Relaxed structures from a DFT study of Mn on Ga's site at the perfect screw dislocation in GaAs (F-43m)

They can include metastable forms and reference structures, such as a clean host or a free molecule. Learned potentials proposed many of the starting structures, and made any amorphous part.

The defect in the dipole's cell (As288Ga287Mn, charge -2, net moment 4 μB), relaxed in r2SCAN:
576
Lattice="21.2493 -19.6576 2.0034 20.655 19.6576 -2.0062 0 0 16.0337" pbc="T T T"
Ga 30.109 10.239 -0.97
As 27.775 9.476 -0.76
Ga 13.838 6.887 -0.679
As 13.843 9.342 -0.746
As 25.469 6.18 -0.566
Ga 16.155 10.178 -0.595
Ga 23.127 10.26 -0.567
As 16.152 12.633 -0.557
Ga 25.431 13.562 -0.59
As 18.512 6.12 -0.506
Ga 20.823 6.961 -0.488
As 20.812 9.418 -0.529
As 23.116 12.717 -0.505
Ga 18.46 13.475 -0.47
Ga 18.54 3.665 -0.364
As 18.435 15.928 -0.322
Ga 20.734 16.782 -0.291
Ga 40.72 0.399 0.028
As 20.651 19.231 -0.027
Ga 5.753 0.481 0.109
Ga 30.086 0.606 0.323
As 25.713 -3.642 0.391
Ga 14.124 -2.956 0.382
As 5.684 2.927 0.384
Ga 35.967 3.604 0.427
Ga 28.029 -2.774 0.482
As 33.664 2.738 0.598
Ga 7.994 3.733 0.622
As 11.854 -3.873 0.715
As 7.999 6.191 0.731
As 30.402 -6.934 0.842
Ga 11.814 -6.289 0.78
Ga 31.288 6.96 0.905
As 10.335 9.408 0.981
As 31.293 9.418 0.985
As 9.462 -6.964 1.127
Ga 10.328 6.947 1.057
Ga 32.707 -6.123 1.205
As 28.938 6.268 1.201
Ga 12.666 10.179 1.208
As 32.681 -3.641 1.306
As 12.728 2.784 1.32
Ga 28.962 3.844 1.265
Ga 26.619 10.287 1.292
As 15.019 6.088 1.37
Ga 24.308 6.998 1.447
As 17.326 9.377 1.425
As 24.299 9.455 1.421
As 26.618 12.748 1.367
Ga 14.978 13.454 1.432
Ga 7.046 -2.764 1.53
Ga 15.033 3.628 1.514
As 21.995 6.155 1.524
Ga 17.333 6.92 1.474
Ga 19.639 10.216 1.476
As 19.627 12.671 1.528
Ga 21.937 13.514 1.525
As 4.741 -3.637 1.589
Ga 35.017 -2.917 1.588
As 26.673 2.905 1.582
As 10.703 -0.563 1.659
As 19.715 2.85 1.677
Ga 22.018 3.697 1.664
As 21.901 15.967 1.683
As 34.87 -0.475 1.91
Ga 12.945 0.363 1.898
Ga 26.641 0.428 1.939
As 17.518 -0.456 2.007
As 24.355 -0.392 1.99
Ga 2.27 0.439 2.009
Ga 19.804 0.401 1.961
Ga 37.196 0.371 2.01
As 6.933 -0.327 2.073
As 20.003 -16.808 2.292
Ga 22.307 -15.954 2.307
As 22.199 -3.691 2.29
Ga 17.574 -2.907 2.272
Ga 24.5 -2.834 2.328
As 22.283 -13.499 2.444
As 19.923 -6.99 2.444
Ga 22.232 -6.144 2.446
As 15.277 -3.757 2.399
As 37.161 2.813 2.385
Ga 4.533 3.73 2.406
Ga 17.623 -12.747 2.492
Ga 24.596 -12.66 2.517
As 17.62 -10.288 2.544
As 24.594 -10.201 2.547
Ga 19.933 -9.446 2.493
Ga 15.284 -6.208 2.536
As 15.309 -13.586 2.592
As 26.912 -6.896 2.609
As 29.269 -3.604 2.63
Ga 10.621 -2.9 2.64
Ga 26.907 -9.35 2.679
As 9.174 3.043 2.699
Ga 32.462 3.642 2.736
Ga 12.969 -9.475 2.76
As 12.974 -7.029 2.775
Ga 29.243 -6.073 2.789
As 32.483 6.111 2.834
Mn 29.979 0.554 2.947
Ga 9.043 0.636 3.002
Ga 30.113 10.26 3.043
As 11.523 6.115 3.127
As 33.918 -7.029 3.199
Ga 8.293 -6.087 3.196
As 30.134 2.999 3.193
Ga 11.529 3.648 3.22
Ga 13.842 6.918 3.331
Ga 27.785 7.015 3.268
As 13.834 9.378 3.264
As 27.784 9.472 3.269
As 8.315 -3.618 3.373
Ga 31.572 -2.861 3.392
As 25.469 6.189 3.446
Ga 16.154 10.19 3.411
Ga 23.125 10.254 3.442
As 16.146 12.646 3.448
Ga 25.43 13.555 3.413
As 18.507 6.113 3.501
Ga 20.819 6.956 3.518
As 20.811 9.413 3.479
As 23.116 12.71 3.502
Ga 18.457 13.484 3.539
As 36.216 -3.75 3.571
As 16.225 2.811 3.577
Ga 18.532 3.656 3.645
Ga 25.494 3.73 3.565
Ga 38.517 -2.905 3.7
Ga 3.548 -2.833 3.653
As 23.186 2.888 3.688
As 18.43 15.939 3.687
Ga 20.732 16.79 3.722
As 38.45 -0.453 3.948
Ga 16.289 0.369 3.946
As 13.983 -0.486 4.013
As 3.385 -0.394 3.989
As 20.954 -0.423 3.998
As 27.874 -0.373 3.963
Ga 23.233 0.437 3.969
Ga 40.742 0.4 4.005
As 20.644 19.24 3.994
Ga 33.876 0.344 4.078
Ga 5.655 0.435 4.075
As 23.476 -16.77 4.288
Ga 18.818 -16.004 4.328
As 18.736 -3.726 4.295
Ga 21.035 -2.872 4.264
Ga 18.76 -6.179 4.441
As 25.667 -3.667 4.399
Ga 14.081 -2.929 4.38
As 31.646 -0.548 4.426
As 5.713 2.907 4.389
As 18.798 -13.547 4.475
As 25.76 -13.472 4.529
Ga 21.11 -12.704 4.458
As 21.101 -10.248 4.5
Ga 23.414 -9.408 4.536
As 16.453 -7.02 4.531
As 23.4 -6.955 4.477
Ga 27.955 -2.785 4.463
Ga 35.973 3.629 4.454
Ga 14.145 -12.754 4.642
Ga 16.457 -9.473 4.565
Ga 25.712 -6.114 4.57
As 33.675 2.777 4.632
Ga 28.072 -12.642 4.703
As 14.147 -10.302 4.717
As 28.073 -10.192 4.708
As 11.754 -3.666 4.694
Ga 8.006 3.832 4.677
Ga 11.768 -6.14 4.774
As 7.987 6.256 4.754
Ga 30.403 -9.419 4.936
As 30.412 -6.966 4.855
Ga 31.28 6.94 4.901
As 10.34 9.409 4.993
As 31.287 9.404 4.988
As 9.455 -6.934 5.144
Ga 10.335 6.95 5.068
Ga 32.767 -6.303 5.206
As 28.959 6.159 5.228
As 32.81 -3.892 5.287
As 12.726 2.741 5.337
Ga 28.973 3.683 5.29
Ga 12.669 10.173 5.254
Ga 26.608 10.3 5.298
As 15.015 6.075 5.373
As 17.325 9.375 5.429
As 24.295 9.453 5.431
As 26.608 12.753 5.379
Ga 7.065 -2.802 5.516
Ga 9.066 0.52 5.546
Ga 15.024 3.61 5.524
As 21.987 6.156 5.533
Ga 17.328 6.916 5.481
Ga 24.3 6.994 5.457
Ga 19.639 10.217 5.482
As 19.632 12.674 5.532
Ga 14.985 13.441 5.455
Ga 21.944 13.521 5.531
As 4.75 -3.652 5.59
Ga 35.074 -2.956 5.599
As 26.649 2.912 5.581
As 19.708 2.849 5.685
Ga 22.012 3.699 5.67
As 21.918 15.977 5.686
As 35.151 -0.507 5.944
Ga 19.769 0.398 5.949
Ga 26.69 0.462 5.88
As 17.487 -0.46 5.974
As 6.851 -0.382 6.012
As 24.396 -0.387 6.006
Ga 12.824 0.305 6.018
Ga 37.386 0.376 6.024
Ga 2.287 0.435 6.053
As 20.005 -16.81 6.296
Ga 22.308 -15.963 6.312
As 22.199 -3.687 6.308
Ga 17.552 -2.908 6.269
Ga 24.501 -2.829 6.346
As 15.254 -3.756 6.389
As 37.194 2.811 6.386
Ga 4.54 3.722 6.388
As 22.286 -13.507 6.452
Ga 17.626 -12.737 6.504
Ga 24.598 -12.667 6.529
Ga 19.933 -9.441 6.505
As 19.923 -6.985 6.457
Ga 15.272 -6.207 6.534
Ga 22.233 -6.142 6.459
As 15.314 -13.569 6.611
As 17.621 -10.28 6.558
As 24.588 -10.213 6.556
As 26.897 -6.933 6.613
As 29.22 -3.664 6.596
As 9.168 2.835 6.629
Ga 12.957 -9.47 6.739
Ga 26.906 -9.387 6.687
As 12.955 -7.016 6.731
Ga 29.22 -6.115 6.788
Ga 10.629 -2.928 6.827
Ga 32.432 3.628 6.767
As 32.457 6.098 6.846
As 10.719 -0.515 6.937
As 31.677 -0.629 6.966
Ga 30.107 10.247 7.046
As 11.507 6.083 7.132
Ga 8.277 -6.077 7.22
Ga 31.567 -3.051 7.181
Ga 11.472 3.61 7.188
Ga 27.775 7.021 7.238
As 33.921 -7.037 7.271
As 30.118 2.859 7.297
Ga 13.835 6.877 7.338
As 13.843 9.333 7.274
As 27.777 9.47 7.26
As 8.292 -3.621 7.415
Ga 16.155 10.172 7.422
Ga 23.125 10.262 7.45
Ga 25.434 13.568 7.428
As 18.507 6.119 7.511
As 25.467 6.18 7.451
Ga 20.819 6.961 7.528
As 20.81 9.419 7.488
As 16.156 12.628 7.461
As 23.117 12.72 7.514
Ga 18.463 13.473 7.547
As 36.224 -3.765 7.607
As 16.229 2.808 7.592
Ga 25.491 3.721 7.592
Ga 38.52 -2.91 7.722
Ga 3.571 -2.823 7.659
As 23.177 2.886 7.694
Ga 18.527 3.662 7.654
As 18.443 15.927 7.696
Ga 20.742 16.783 7.725
Ga 33.822 0.314 7.876
As 14.128 -0.497 8.023
As 38.466 -0.463 8.018
As 3.506 -0.379 8.004
As 20.917 -0.422 7.998
As 27.773 -0.398 7.968
Ga 16.377 0.364 7.968
Ga 23.208 0.435 7.958
Ga 40.743 0.4 8.042
As 20.671 19.233 7.988
Ga 5.825 0.474 8.138
As 23.478 -16.77 8.299
Ga 18.836 -15.991 8.338
As 18.715 -3.722 8.301
Ga 21.015 -2.871 8.27
Ga 29.986 0.55 8.302
Ga 18.745 -6.177 8.449
As 25.695 -3.658 8.407
Ga 14.097 -2.939 8.399
As 5.698 2.917 8.402
Ga 35.976 3.603 8.446
As 18.808 -13.539 8.482
As 25.768 -13.478 8.54
Ga 21.118 -12.698 8.464
As 21.107 -10.244 8.507
Ga 23.42 -9.404 8.545
As 16.435 -7.015 8.539
As 23.409 -6.95 8.486
Ga 28.012 -2.814 8.494
Ga 16.442 -9.471 8.574
Ga 25.723 -6.11 8.575
As 33.67 2.729 8.613
Ga 8.025 3.667 8.628
Ga 14.125 -12.75 8.653
Ga 28.078 -12.64 8.747
As 14.122 -10.286 8.722
As 28.078 -10.189 8.735
As 11.823 -3.831 8.745
Ga 11.807 -6.246 8.794
As 8.015 6.143 8.751
Ga 30.411 -9.416 8.95
As 30.406 -6.955 8.861
Ga 31.286 6.954 8.916
As 10.336 9.394 9.001
As 31.29 9.414 8.998
As 9.461 -6.955 9.145
Ga 10.333 6.93 9.073
Ga 32.721 -6.172 9.221
As 28.94 6.249 9.22
Ga 12.667 10.166 9.232
As 32.714 -3.7 9.309
As 12.707 2.754 9.336
Ga 28.959 3.822 9.282
Ga 26.612 10.283 9.306
As 15.011 6.076 9.39
As 17.322 9.371 9.444
As 24.294 9.451 9.437
As 26.612 12.741 9.384
Ga 15.008 3.612 9.529
As 21.988 6.152 9.541
Ga 17.325 6.912 9.491
Ga 24.302 6.993 9.463
Ga 19.635 10.213 9.494
As 19.625 12.669 9.547
Ga 14.982 13.445 9.451
Ga 21.935 13.514 9.542
As 4.755 -3.631 9.611
Ga 35.039 -2.935 9.602
Ga 7.065 -2.749 9.563
As 26.666 2.902 9.59
As 19.705 2.847 9.695
Ga 22.009 3.695 9.681
As 21.901 15.967 9.702
As 10.649 -0.616 9.825
As 34.921 -0.49 9.923
Ga 12.871 0.319 9.934
Ga 26.618 0.432 9.929
As 17.485 -0.457 10.034
As 24.343 -0.395 10.006
Ga 2.296 0.436 10.019
Ga 19.775 0.398 9.988
Ga 37.234 0.369 10.019
As 6.988 -0.317 10.138
As 20.012 -16.807 10.308
Ga 22.315 -15.955 10.324
As 22.196 -3.692 10.306
Ga 17.558 -2.906 10.293
Ga 24.498 -2.835 10.346
As 15.259 -3.75 10.417
As 37.171 2.811 10.4
Ga 4.545 3.726 10.424
As 22.287 -13.5 10.461
Ga 17.622 -12.746 10.508
Ga 24.599 -12.664 10.534
Ga 19.93 -9.445 10.509
As 19.92 -6.989 10.459
Ga 22.23 -6.144 10.463
As 15.307 -13.587 10.606
As 17.617 -10.287 10.559
As 24.595 -10.205 10.564
As 26.911 -6.905 10.623
Ga 15.273 -6.201 10.557
As 29.27 -3.628 10.629
Ga 26.908 -9.36 10.697
Ga 10.625 -2.879 10.744
Ga 12.962 -9.469 10.774
As 12.962 -7.02 10.788
Ga 29.243 -6.093 10.803
As 9.177 2.994 10.752
Ga 32.477 3.634 10.752
As 32.476 6.103 10.849
Ga 30.047 0.598 10.879
As 11.522 6.104 11.15
Ga 30.111 10.248 11.057
As 33.921 -7.042 11.227
Ga 8.284 -6.094 11.217
Ga 9.118 0.597 11.213
As 30.13 3.004 11.243
Ga 11.52 3.634 11.233
Ga 31.58 -2.915 11.347
Ga 27.78 7.014 11.278
As 13.832 9.374 11.288
As 27.78 9.468 11.28
As 8.311 -3.635 11.41
Ga 13.839 6.912 11.351
Ga 16.151 10.186 11.431
Ga 25.423 13.55 11.427
As 18.501 6.107 11.519
As 25.467 6.184 11.46
Ga 20.813 6.952 11.535
As 20.806 9.409 11.496
Ga 23.121 10.25 11.458
As 16.143 12.643 11.471
As 23.111 12.706 11.519
As 36.221 -3.759 11.592
As 16.21 2.8 11.595
Ga 25.492 3.726 11.58
Ga 18.453 13.482 11.558
Ga 38.521 -2.908 11.716
Ga 3.548 -2.832 11.668
As 23.185 2.886 11.702
Ga 18.52 3.649 11.663
As 18.423 15.937 11.709
Ga 20.724 16.789 11.739
As 27.93 -0.321 11.909
As 38.458 -0.457 11.968
As 3.385 -0.393 12.013
As 20.957 -0.424 12.012
Ga 16.259 0.359 11.987
Ga 23.237 0.436 11.991
Ga 40.748 0.4 12.017
As 20.627 19.238 12.013
As 13.942 -0.492 12.072
Ga 5.658 0.434 12.096
Ga 33.903 0.357 12.057
As 23.487 -16.772 12.303
Ga 18.826 -16.001 12.343
As 18.737 -3.728 12.309
Ga 21.036 -2.873 12.281
As 31.68 -0.591 12.253
As 25.7 -3.632 12.409
Ga 14.08 -2.929 12.415
As 5.712 2.906 12.417
As 18.801 -13.544 12.489
As 25.765 -13.475 12.545
Ga 21.113 -12.698 12.473
As 21.106 -10.241 12.514
As 16.452 -7.023 12.544
As 23.414 -6.939 12.491
Ga 18.759 -6.18 12.458
Ga 28.006 -2.756 12.469
Ga 35.979 3.627 12.469
Ga 16.455 -9.476 12.581
Ga 23.421 -9.397 12.55
Ga 25.729 -6.09 12.581
Ga 14.142 -12.761 12.657
Ga 28.081 -12.657 12.712
As 14.143 -10.309 12.728
As 28.078 -10.202 12.722
As 33.679 2.777 12.652
Ga 8.002 3.836 12.697
Ga 11.767 -6.169 12.811
As 11.763 -3.705 12.752
As 7.986 6.26 12.775
As 30.411 -6.964 12.872
Ga 31.282 6.941 12.921
Ga 30.404 -9.419 12.952
As 10.338 9.416 13.011
As 31.289 9.402 13.003
Ga 10.335 6.956 13.083
As 9.45 -6.95 13.159
Ga 32.762 -6.286 13.222
As 28.957 6.176 13.238
As 32.796 -3.872 13.298
Ga 28.962 3.713 13.336
Ga 12.664 10.189 13.271
Ga 26.604 10.294 13.311
As 12.711 2.73 13.375
As 15.01 6.067 13.394
As 17.323 9.371 13.448
As 24.293 9.447 13.446
As 26.6 12.744 13.393
Ga 7.055 -2.816 13.527
Ga 15.02 3.6 13.546
As 21.987 6.154 13.548
Ga 17.325 6.911 13.499
Ga 24.3 6.989 13.474
Ga 19.637 10.213 13.5
As 19.628 12.671 13.55
Ga 14.977 13.45 13.473
Ga 21.94 13.517 13.547
As 4.739 -3.655 13.611
Ga 35.066 -2.952 13.609
As 26.648 2.923 13.6
As 19.71 2.847 13.699
Ga 22.015 3.699 13.685
As 21.907 15.973 13.703
Ga 9.004 0.578 13.756
Ga 26.762 0.48 13.905
As 17.504 -0.465 13.987
As 35.126 -0.505 13.957
As 24.447 -0.375 14.006
Ga 19.784 0.397 13.966
Ga 37.367 0.37 14.035
As 6.805 -0.397 14.066
Ga 12.841 0.315 14.123
Ga 2.265 0.438 14.065
As 20.009 -16.809 14.311
Ga 22.311 -15.961 14.324
As 22.216 -3.68 14.32
Ga 17.565 -2.912 14.289
As 15.27 -3.766 14.405
Ga 24.521 -2.817 14.362
As 37.192 2.809 14.403
Ga 4.531 3.732 14.406
As 22.288 -13.504 14.466
Ga 17.628 -12.737 14.519
Ga 24.599 -12.66 14.541
Ga 19.938 -9.438 14.52
As 19.931 -6.982 14.471
Ga 22.242 -6.135 14.474
As 15.316 -13.571 14.626
As 17.625 -10.28 14.572
As 24.591 -10.205 14.57
As 26.902 -6.918 14.624
Ga 15.28 -6.217 14.553
As 29.228 -3.636 14.613
Ga 26.909 -9.375 14.694
As 9.158 2.893 14.693
Ga 12.964 -9.489 14.758
As 12.967 -7.04 14.753
Ga 29.223 -6.092 14.8
Ga 32.425 3.648 14.793
Ga 10.614 -3.012 14.862
As 31.622 -0.548 14.876
As 32.463 6.112 14.864
As 10.688 -0.583 15.102
Ga 8.271 -6.106 15.232
Ga 31.565 -2.967 15.181
Ga 11.479 3.635 15.219
As 11.507 6.101 15.152
As 33.909 -7.016 15.293
As 30.118 2.893 15.304
Ga 27.773 7.03 15.256
As 8.272 -3.65 15.429
As 36.207 -3.757 15.627
As 16.241 2.812 15.61
Ga 25.494 3.72 15.619
Ga 38.505 -2.908 15.741
Ga 3.555 -2.825 15.673
As 23.182 2.887 15.709
Ga 33.757 0.324 15.879
As 38.439 -0.461 16.04
As 3.457 -0.381 16.024
As 20.948 -0.42 16.005
As 27.834 -0.35 16.008
Ga 16.422 0.374 15.98
Ga 23.243 0.435 15.964
As 14.179 -0.508 16.052
As 23.472 -16.767 16.316
As 18.731 -3.724 16.316
Ga 21.03 -2.869 16.284
Ga 18.834 -15.993 16.352
As 18.809 -13.539 16.497
Ga 21.118 -12.697 16.479
As 21.11 -10.241 16.522
As 23.416 -6.943 16.502
Ga 18.756 -6.178 16.465
As 25.763 -13.468 16.555
Ga 16.45 -9.475 16.591
Ga 23.423 -9.398 16.561
As 16.447 -7.02 16.555
Ga 25.731 -6.096 16.591
Ga 14.133 -12.75 16.671
As 14.131 -10.29 16.742
As 28.075 -10.169 16.745
Ga 28.067 -12.616 16.755
Ga 30.409 -9.398 16.963
